Calculated properties

Compound & Symmetry & Method & Result \\
\hline
NiIrF₆ & P3̄1c, no. 163 & r²SCAN+U & average Ni vibrational frequency ωav 225 1/cm; average Ir vibrational frequency ωav 196 1/cm; average F vibrational frequency ωav 332 1/cm \\
FePt₃O₈ & P6₃mc, no. 186 & r²SCAN & average Fe vibrational frequency ωav 216 1/cm; average Pt vibrational frequency ωav 202 1/cm; average O vibrational frequency ωav 485 1/cm \\
BiSc(BO₃)₂ & R3̄, no. 148 & r²SCAN & average Bi vibrational frequency ωav 93 1/cm; average Sc vibrational frequency ωav 279 1/cm; average B vibrational frequency ωav 887 1/cm; average O vibrational frequency ωav 470 1/cm \\
SrCaZnSbAs & Cmc2₁, no. 36 & r²SCAN+rVV10 & average Sr vibrational frequency ωav 108 1/cm; average Ca vibrational frequency ωav 178 1/cm; average Zn vibrational frequency ωav 124 1/cm; average Sb vibrational frequency ωav 112 1/cm; average As vibrational frequency ωav 142 1/cm \\
LaNiBi & F4̄3m, no. 216 & r²SCAN & average La vibrational frequency ωav 118 1/cm; average Ni vibrational frequency ωav 102 1/cm; average Bi vibrational frequency ωav 89 1/cm \\
BiNi₂FeO₆ & R3, no. 146 & r²SCAN+U & average Bi vibrational frequency ωav 153 1/cm; average Ni vibrational frequency ωav 228 1/cm; average Fe vibrational frequency ωav 233 1/cm; average O vibrational frequency ωav 427 1/cm \\
CrReO₄ & C2/m, no. 12 & r²SCAN+U & average phonon wavenumber 419 1/cm; ΘD from the first moment of the phonon DOS 804 K; max. phononic bandgap width 43 1/cm; E_ZPE 77.9 meV atom⁻¹; mass-specific isochoric heat capacity at 298 K 0.351 J/g·K \\
Ca3AlP3 & Pnma & r²SCAN & average Ca vibrational frequency ωav 177 1/cm; average Al vibrational frequency ωav 287 1/cm; average P vibrational frequency ωav 241 1/cm \\
CsB₃O₅ & P2₁2₁2₁, no. 19 & r²SCAN & average Cs vibrational frequency ωav 57 1/cm; average B vibrational frequency ωav 905 1/cm; average O vibrational frequency ωav 571 1/cm \\
cubic Cu₂O(SeO₃) & - & r²SCAN & average Cu vibrational frequency ωav 198 1/cm; average Se vibrational frequency ωav 252 1/cm; average O vibrational frequency ωav 431 1/cm \\
Ti4SiN3 & P63/mmc & r²SCAN & average Ti vibrational frequency ωav 268 1/cm; average Si vibrational frequency ωav 238 1/cm; average N vibrational frequency ωav 539 1/cm \\
CrSbO₄ & Cmmm, no. 65 & r²SCAN+U & average Cr vibrational frequency ωav 320 1/cm; average Sb vibrational frequency ωav 243 1/cm; average O vibrational frequency ωav 493 1/cm \\
Y₃BiS₆ & R3̄, no. 148 & r²SCAN+rVV10 & average Y vibrational frequency ωav 142 1/cm; average Bi vibrational frequency ωav 87 1/cm; average S vibrational frequency ωav 221 1/cm \\
K₂PdF₄ & C2/m, no. 12 & r²SCAN & average K vibrational frequency ωav 135 1/cm; average Pd vibrational frequency ωav 184 1/cm; average F vibrational frequency ωav 274 1/cm \\
Ga3SiCN3 & Pm & r²SCAN & average Ga vibrational frequency ωav 240 1/cm; average Si vibrational frequency ωav 488 1/cm; average C vibrational frequency ωav 700 1/cm; average N vibrational frequency ωav 614 1/cm \\
Li₃CeSb₂ & P3̄m1, no. 164 & r²SCAN & average phonon wavenumber 195 1/cm; ΘD from the first moment of the phonon DOS 374 K; max. phononic bandgap width 42 1/cm; E_ZPE 36.2 meV atom⁻¹; mass-specific isochoric heat capacity at 298 K 0.337 J/g·K \\